Simulation summary

the reaction Rh(EtCp)(chd)* → Rh(chd)* + (EtCp)* on Rh(211) precovered with 7.9 O per nm² (1.78 nm² cell, chd: 1,3-cyclohexadiene) was studied in harmonic transition-state theory on optB88-vdW//rev-vdW-DF2 (remark: the same calculation in rev-vdW-DF2 missed its lab check on clean surfaces' barriers; the layer rearranges into a higher form than its reference, and a lower one may exist; an adsorbate's ring lies on the surface, and has nearly left its metal; a lower path may have been missed; may be too fast, as any rise to the separated fragments isn't counted), where its log10 of the forward rate constant in s⁻¹ (200 °C) equals 7.0, its log10 of the forward rate constant in s⁻¹ (300 °C) equals 8.1 and its log10 of the forward rate constant in s⁻¹ (400 °C) equals 8.9.
CH3OH* dissociation to CH2OH* and H* on the PhEt-covered Mo(321) surface (1.2 PhEt/nm²) (1.67 nm² cell, PhEt: ethylbenzene) was studied in harmonic transition-state theory on RPBE//rev-vdW-DF2, where its log10 of the forward rate constant in s⁻¹ (200 °C) equals 4.8, its log10 of the forward rate constant in s⁻¹ (300 °C) equals 6.2, its log10 of the forward rate constant in s⁻¹ (400 °C) equals 7.1 and its log10 of the backward rate constant in s⁻¹ (300 °C, per site at unit coverages) equals 0.1.
the reaction Ru(acac)2(CO)2* → Ru(acac)2(CO)* + CO* on Al-terminated RuAl(100) precovered with 1.9 acac per nm² (1.61 nm² cell, acac: acetylacetonate) was studied in harmonic transition-state theory on r2SCAN+rVV10//rev-vdW-DF2 (remark: the same calculation in rev-vdW-DF2 missed its lab check on clean surfaces' barriers; an adsorbed state may be short-lived; may be too fast, as any rise to the separated fragments isn't counted), where its log10 of the forward rate constant in s⁻¹ (200 °C) equals 0.1, its log10 of the forward rate constant in s⁻¹ (300 °C) equals 2.3 and its log10 of the forward rate constant in s⁻¹ (400 °C) equals 3.9.
the reaction CH3OH* → CH3* + OH* on Ru(0001) precovered with 1.9 (Cp) per nm² (1.59 nm² cell) was studied in harmonic transition-state theory on RPBE//rev-vdW-DF2 (remark: the reactant is unbound in this method, so this means little), where its log10 of the forward rate constant in s⁻¹ (200 °C) equals -3.2, its log10 of the forward rate constant in s⁻¹ (300 °C) equals -0.3 and its log10 of the forward rate constant in s⁻¹ (400 °C) equals 1.8.